CaTe2 (space group Pa-3, No. 205), temperature: 300, mass of: Ca, mass: 173.0 | Boltzmann equation in PET-MAD, on a structure that the potential relaxed and DFT didn't, with Ca's mass set to 173 | wave-like tunneling fraction of κL at room temperature from the Boltzmann transport equation with a machine learning potential and one element's atomic mass altered 18.55 % | 4ph share of the total scattering rate of heat-carrying phonons at room temperature (phonon BTE with an ML potential, mass substitution on one element) 12.9 % | phonon MFP at 50% κL accumulation at room temperature from the MLIP-based BTE with the atomic mass of one element modified 5.3 nm | phonon BTE thermal conductivity in the a direction at room temperature from an ML potential with a modified mass for one atomic species 0.75 W m-1 K-1 | b-axis lattice thermal conductivity κ_lat at room temperature with mass substitution on one element (machine-learned interatomic potential, phonon BTE) 0.75 W m-1 K-1 | MLIP-based κph parallel to c at room temperature from the Peierls–Boltzmann equation, with one element assigned a different atomic mass 0.75 W m-1 K-1